Computed values

At the r²SCAN-D4//rev-vdW-DF2 level, solid Y(C10H10F7O2)3(bipy) (C10H10F7O2 has SMILES CC(C)(C)C(=O)C=C([O-])C(F)(F)C(F)(F)C(F)(F)F) (molecular crystal, space group P21/c, 4 formula units per primitive cell, hypothetical packing copied from the Dy analogue) (remark: the same calculation in rev-vdW-DF2 missed its lab check on differences between like compounds) shows an E_sub (no ZPE or thermal corrections) of 177.1 kJ/mol, a ΔH_sub(298 K) estimated as ΔE_static − 2RT of 172.1 kJ/mol and a dispersion component (D4) of the static energy of sublimation of 118.2 kJ/mol.
According to optB86b-vdW on r²SCAN geometries, Ta solute in Ni2Si (Pnma) (rich limits set by the pure elements or spontaneous vacancies, ignoring other compounds) (remark: the same calculation in r2SCAN missed its lab check) has an activation energy for Ni-vacancy-mediated diffusion at equilibrium under Ni-rich conditions, referenced to the most stable site of 3.76 eV and an activation energy for Ni-vacancy-mediated diffusion at equilibrium under Si-rich conditions, referenced to the most stable site of 1.80 eV.
According to r²SCAN+rVV10, the reaction O-AlEt2* + H2O → O-AlEt(OH)* + C2H6 (co-reactant's ligand exchange; following O-H* + AlEt3 → O-AlEt2* + C2H6; the grafted Al is bonded to two O of the surface) on hydroxylated monoclinic ZrO2(-111), with 4.5 bridging OH per nm² (1.33 nm² cell) has a zero-point energy correction to the activation barrier from the adsorbed state of -0.07 eV, a ΔE_ZPE of the TS, referenced to infinitely separated reactants of 0.01 eV and a ΔE_ZPE for reactant adsorption before reaction of 0.08 eV.
At the rev-vdW-DF2 level, an ordered monolayer of the phosphonic acid C8H19O3P (R-PO(OH)2 → RPO3H* + ½ H2, R = octyl) on bare CoSi2(111), ending in a Si-Co-Si trilayer (3.28 molecules per nm², 2 per cell) (remark: includes a rearrangement of the surface) shows a number of gauche defects in the tails of 0 per cell, a mean number of adsorbate–substrate bonds of 2 per molecule and a mean O_ads–Si_surf bond length of 1.83 Å.
At the r²SCAN+rVV10 level, W_6 cluster on the bare (0001) surface of hexagonal La2O3 (lowest form found, unreacted with the surface) (remark: this method missed its lab check; rests on an intact structure that is metastable against reacting with the surface) shows an Eb/n relative to isolated adatoms (positive = attractive) of 3.19 eV, an adatom detachment energy (one atom, final state an isolated adatom) of 4.34 eV, a ΔE per atom relative to bulk metal of 2.98 eV, an Eb/n relative to isolated gas-phase atoms (positive = bound) of 5.37 eV, an E_frag (4 + 2 atoms, fragments adsorbed) of 5.11 eV and an E_frag (3 + 3 atoms, fragments adsorbed) of 4.83 eV.
At the r²SCAN+rVV10 level, the near-interface indium dangling bond (backed by two phosphorus atoms and one oxygen atom) in a stack of Al2O3 on indium-terminated InP(001) (0.4 Å into the InP from interface 2, the lower cation-terminated (001) face of InP against Al2O3, total charge 0, reaction: In• + NH3 → In-NH2 + H) (remark: one path at one site in one model; the released atom ends up bonded, not free; not checked against measurements) shows an energy at the top of the minimum-energy path relative to the unreacted neutral dangling bond and isolated NH3 of 0.96 eV and a relative energy of the final state (zero: separated neutral dangling bond and NH3 gas molecule) of 0.23 eV.
At the r²SCAN+rVV10 level, the reaction (O)2AlMe* + H2O → (O)2Al(OH)* + CH4 (co-reactant's ligand exchange; following O-H* + AlMe3 → O-AlMe2* + CH4 and then O-H* + O-AlMe2* → (O)2AlMe* + CH4; the grafted Al is bonded to two O and one OH of the surface) on hydroxylated α-Al2O3(0001), with 15.3 bridging OH per nm² (1.37 nm² cell) (remark: not checked against measurements) shows a pre-reaction adsorption energy, negative when bound of -0.70 eV, an overall reaction energy, from separated reactants to separated products of -1.56 eV, a product-complex energy relative to the separated reactants (products adsorbed, not yet desorbed) of -1.75 eV and an energy needed to release the adsorbed product into the gas phase of 0.19 eV.
At the DFT (r2SCAN) level, substitutional niobium on an ruthenium site in a-Ru50Ti50 (mean over sites) (remark: a learned potential made the glass) shows a QTAIM charge of Nb of 0.21 e, a Bader region volume of the Nb atom of 17.5 Å3, an atomic magnetic moment of Nb of 0 μB and a distance between Nb and the closest atom of 2.52 Å.